crystal, space group, case, theory, remark, result
low-cristobalite SiO₂(101) carrying 4.9 single silanol (≡Si–OH) sites per nm², -, "etch step (*CH2)2(*O)SiF + H2O(g) → (*CH2)2SiF(OH) + *OH (H2O breaking the Si-O back bond; CH2 in place of two of the site's O neighbours), lateral cell size: 1.63 nm²", r2SCAN+rVV10, not checked against measurements, reactant adsorption energy (negative if bound) -0.71 eV; E(product) − E(separated reactants) 0.28 eV; reaction energy from separated reactants to product at the most favorable site found 0.22 eV
Co monomer on Pt(100), -, -, r2SCAN+rVV10, -, distance to the closest Pt atom at the energetically most favorable site 2.45 Å; elevation above the unadsorbed surface's outermost atom at the energetically lowest site 1.43 Å; atoms-in-molecules (AIM) charge at the lowest-energy site 0.66 e; magnitude of the adatom's Hirshfeld magnetic moment (spin only) at the lowest-energy site 2.52 μ_B
hydroxylated (001) surface of monoclinic HfO₂ with 7.6 bridging OH groups per nm², -, "surface Hf atom (bonded to 6 O, and to Cl of the adsorbate; 1.1 Å below the adsorbate-free surface's top heavy atom) beside intact adsorbed AlCl3, 0.95 nm⁻² coverage", r2SCAN+rVV10, "at best metastable, as a reacted form is lower", Hf-O bond length (min) 2.05 Å; longest Hf–O bond length 2.21 Å; interatomic distance of the Hf-Cl bond (substrate to adsorbate) 2.89 Å
adsorbate-free Ta (110) facet, -, "C atom (bonded to O and 2 C, and to 2 Ta of the surface) of intact adsorbed acetylacetone (enol), 0.81 nm⁻² coverage", PBEsol ΔSCF on r2SCAN+rVV10 geometries, not checked against measurements, "core-level C 1s binding-energy shift (relative to C bonded to O and 2 C in gaseous Hacac, 1.25, 1.43 and 1.50 Å from its heavy neighbours, after adding the adsorbate-free surface's work function) -2.03 eV"
amorphous In-Ga-Zn oxide (In:Ga:Zn = 2:3:1), -, "O atom (bonded to 3 Ga at 1.84 to 1.90 Å), defect-free, quenched sample 7", r2SCAN with semicore states, such values missed their lab check; a learned potential made the glass, ¹⁷O quadrupolar coupling constant C_Q 6.04 MHz
P substituting for Si at the coincidence interface of tetragonal WSi2(110) with N-terminated TiN(111), -, "one solute atom per 0.71 nm², matched at 4:9 surface cells, rotated by 0.2°, TiN strained by 1.2% and 0.4%", RPBE, "not checked against measurements; an idealized interface, with no sites tried inside the TiN", "segregation energy at the most stable site, relative to a substitutional site in bulk WSi₂ (negative = favorable segregation) -0.71 eV"
reaction Rh(hfac)(CO)2* → Rh(CO)2* + hfac* on Rh(211) precovered with 5.6 O per nm², -, "1.78 nm² cell, hfac: hexafluoroacetylacetonate", RPBE//rev-vdW-DF2, DFT didn't follow the whole path, E_TS relative to the gas-phase reactant 1.40 eV
GaN (0001) bearing three Cl atoms for each four Ga atoms of the top layer, -, "one impact of a neutral 25 eV Ar atom, perpendicular incidence, impact site 0.1 Å from the centre of the largest hollow among the top atoms, path missing Ga (0.1 Å below the top) by 0.89 Å and N (0.7 Å below the top) by 0.96 Å, slab temperature 0 K, at the time of peak projectile force", r²SCAN, "not checked against measurements; one trajectory, not a mean", "potential energy U, with U = 0 for the slab at rest and the projectile infinitely far away 12.57 eV"
Co_Ni at the Σ5 (210)[001] STGB of CsCl-type NiAl, -, area per solute atom of 0.73 nm², RPBE, not checked against measurements, "segregation energy at the most stable site, relative to a substitutional site in bulk NiAl (negative = favorable segregation) 0.02 eV"
bare (1̄11) surface of the monoclinic polymorph of ZrO₂, -, "ordered monolayer of the phosphonic acid C11H25O4P (R-PO(OH)2 → RPO3H* + H*, R = 11-hydroxyundecyl, H* on a surface anion)", r2SCAN+rVV10 on rev-vdW-DF2 geometries, "this kind of calculation missed its lab check; at one density or more, a proton has passed between the heads, so the equation gives their average form; at one density or more, protons moved, so the layer isn't quite the equation's product", "molecular surface concentration (2.25 or 4.51, whichever has the lower energy per molecule) 2.25 molecules/nm²"
glassy As₂Se₃, -, one H2O molecule, transition-state theory on rev-vdW-DF2 on r2SCAN+rVV10 geometries, "not checked against measurements; a learned potential made the glass; may hold only below about 10^3 Pa; uncertain by an order of magnitude or more; a real film may be far more permeable; in some cells one of the path's saddles is unconfirmed, so the barrier may be too low, or a lower path may be missing", "log10 permeability in mol/(m s Pa) at 25 °C (dilute-gas limit, median of 5 cells) -20.4"
silicon, -, "defect pair of the vanadium interstitial and Au at a substitutional site, most stable geometry for each charge state", r²SCAN, -, "algebraically smallest eigenvalue of P_ij, the elastic dipole tensor, in the -1 charge state with E_F at the valence-band edge (positive if the crystal expands) 2.4 eV; P_2 (principal elastic dipole components ordered P_1 ≤ P_2 ≤ P_3, positive = expansive), q = -1, E_F = E_VBM 2.4 eV; P_max(q = -1, E_F = E_VBM), largest eigenvalue of the elastic dipole tensor (positive = expansion) 9.9 eV"
(0001)-oriented beta-Si₃N₄ with surface concentrations of 6.0 NH₂/nm2 and 6.0 NH/nm2, -, "reaction N-H* + As(NMe2)3 → N-As(NMe2)2* + HNMe2 (first ligand exchange), computational cell spanning 1.50 nm^2", rev-vdW-DF2//r2SCAN+rVV10, r2SCAN+rVV10 missed its lab check on barriers, intrinsic activation energy (adsorbed state to transition state) 1.18 eV; energy of the transition state with respect to the infinitely separated reactants 0.65 eV; E(TS) − E(adsorbed products) 0.11 eV
amorphous indium gallium oxide with an atomic In:Ga ratio of 2:1, -, "In atom (neighbours O at 2.09, 2.11, 2.15, 2.16, 2.24 and 2.34 Å; nearest metal Ga at 3.10 Å), sample 5, generated by quenching, no defect introduced", LAK ΔSCF on r2SCAN geometries, not checked against measurements; a learned potential made the glass, In 3d BE shift vs. mean In BE of the defect-free film -0.30 eV
amorphous indium gallium oxide with an atomic In:Ga ratio of 1:5, -, "O atom (bonded to 3 Ga; 3.26 Å from the defect) at an O vacancy (charge +2; the missing O was bonded to 3 Ga; nearest metals Ga at 1.8 Å, Ga at 2.3 Å, Ga at 2.4 Å, Ga at 2.5 Å and In at 3.5 Å)", r²SCAN, "not checked against measurements; a learned potential made the glass; without the cell's charged background, about 0.2 eV higher per unit of positive charge; with the core hole its sign may differ", "initial-state O 1s core-level binding energy shift relative to the O average in the defect-free film -0.25 eV; ΔE_B(O 1s, initial state) with respect to the same site in the defect-free cell 0.26 eV"
surface reaction N₂H₄(ads) → 2 NH₂(ads) on Mo(110) with (CH₃)₃CN preadsorbed at a coverage of 2.9 nm⁻², -, periodic surface cell of 1.75 square nanometres, rev-vdW-DF2, -, transition-state N–N bond length for the bond being broken 1.79 Å; TS imaginary mode frequency with a frozen slab (absolute value) 561 1/cm; net Bader charge on the adsorbate in the activated complex -0.23 e; change in forward activation energy on including zero-point energy -0.09 eV
α-Al2O3, R-3c, "C on O's site next to N on O's site, charge +2, C1 symmetry", r²SCAN, -, C-N bond distance at the defect site 1.412 Å; total magnetic moment (spin contribution) 1 μ_B
the Σ17 (410)[001] symmetric tilt grain boundary in fcc Cu, -, "pulled along its normal at 0 K with the lateral lattice held, 54-site bicrystal 3.6 Å across at its narrowest with boundaries 12 Å apart, 450 eV cutoff", r²SCAN, -, "σ̄_lat at peak normal stress, tension positive 10.5 GPa; shear stress τ on the boundary plane at maximum σ_n 0.0 GPa"
rutile germania, #136, "Hg-on-Ge substitution (Hg(Ge)), charge state -2", r²SCAN, such values missed their lab check, "initial-state chemical shift of the O 1s binding energy with respect to the defect-free host, averaged over 2 atoms located 2.1 Å from the center of the defect -1.37 eV; initial-state chemical shift of the O 1s binding energy with respect to the defect-free host, averaged over 4 atoms located 2.2 Å from the center of the defect -1.81 eV; initial-state chemical shift of the Ge 2p binding energy with respect to the defect-free host, averaged over 2 atoms located 2.9 Å from the center of the defect -0.98 eV; initial-state chemical shift of the O 1s binding energy with respect to the defect-free host, averaged over 4 atoms located 3.3 Å from the center of the defect -0.47 eV; initial-state chemical shift of the Ge 2p binding energy with respect to the defect-free host, averaged over 2 atoms located 3.4 Å from the center of the defect -0.67 eV; Ge 2p binding energy shift relative to defect-free bulk in the initial-state approximation (single atom 3.5 Å from the defect centre) -0.67 eV"
"In-Ga-Zn oxide (amorphous, 3:1:1 metal atomic ratio)", -, "O atom (bonded to 2 In, 1 Ga and 1 Zn; to 1 In, 1 Ga and 1 Zn without the defect; 3.69 Å from the defect) at an O vacancy holding two H (charge 0; as two H on metals; the missing O was bonded to 1 In and 2 Ga; nearest metals Ga at 2.0 Å, Ga at 2.2 Å, In at 2.7 Å, In at 3.4 Å and In at 3.6 Å)", LAK on r2SCAN geometries, such values missed their lab check; a learned potential made the glass, ¹⁷O quadrupolar coupling constant C_Q 3.78 MHz
aluminum antimonide, -, "O interstitial (Oᵢ), charge state 0, 1×10²⁰ defects per cm³", r2SCAN + T-matrix and Boltzmann transport, "this method missed its lab check; rough, as an atom is too loosely held to be harmonic", κ_lat(200 K) 33.8 W/(m·K); κ_lat(400 K) 21.1 W/(m·K); κ_lat(600 K) 15.2 W/(m·K)
Ni(111) (clean surface), -, "ordered monolayer of the phosphonic acid C18H39O3P (R-PO(OH)2 → RPO3* + H2, R = octadecyl)", r2SCAN+rVV10 on rev-vdW-DF2 geometries, "not checked against measurements; a small difference, which magnifies errors", differential reaction energy per molecule from 3.21 to 3.85 molecules/nm² (negative = favorable) -0.2 eV; differential reaction energy per molecule from 3.85 to 4.81 molecules/nm² (negative = favorable) -4.8 eV
surface reaction Hf(NH)Br₃* + H* ⟶ Hf(NH)Br₂* + HBr* on the Hf/N-terminated HfN(100) slab, -, -, optB88-vdW//rev-vdW-DF2, "the same calculation in rev-vdW-DF2 missed its lab check; close to its periodic image, so may depend on the cell's size; freeing the products takes more than this barrier; the path's real top is probably higher; probably too high; only an estimate, as no saddle converged; a reactant or product has no intact minimum", activation energy relative to the separately adsorbed reactants 3.03 eV
C-type scandia, -, "defect pair of a Zr-on-Sc substitution and a N-on-O substitution (Zr(Sc)–N(O)), charge -2, C1 symmetry, local vibrational mode: the only one", RPBE at r2SCAN's lattice, "its lab check passed, but had no case like this; may lie within the host's longitudinal optical band", vibrational frequency in the harmonic approximation 712 1/cm